Computed values

| Crystal | Case | Functional | Remark | Mode-averaged phonon-defect scattering rate at 2 THz with only the interatomic force constants (IFCs) perturbed [ns⁻¹] | Mode-averaged phonon-defect scattering rate at 3 THz with only the interatomic force constants (IFCs) perturbed [ns⁻¹] | Mode-averaged phonon-defect scattering rate at 4 THz with only the interatomic force constants (IFCs) perturbed [ns⁻¹] | Mode-averaged phonon-defect scattering rate at 6 THz with only the interatomic force constants (IFCs) perturbed [ns⁻¹] | Mode-averaged phonon-defect scattering rate at 8 THz with only the interatomic force constants (IFCs) perturbed [ns⁻¹] | Mode-averaged phonon-defect scattering rate at 12 THz with only the interatomic force constants (IFCs) perturbed [ns⁻¹] |
|---|---|---|---|---|---|---|---|---|---|
| 4H-SiC | Mg interstitial (Mg_i), 4H phase, 1 × 10^20 cm^-3 of defects with charge +2, ignoring phonon scattering by free carriers | PBEsol (partly with r²SCAN force constants) + T-matrix and Boltzmann transport | the same calculation in r2SCAN missed its lab check on dopants that give free carriers; the defect's scattering is probably a little low; from a small supercell, whose images affect the defect strongly | 0.064 | 0.35 | 1.2 | 8.4 | 73 | 160 |